PBEsol run on Si(001) surface with an additional 1 Ga and 3 H (configuration 35246a) finished: E_rel (start = 0) = 0.00 eV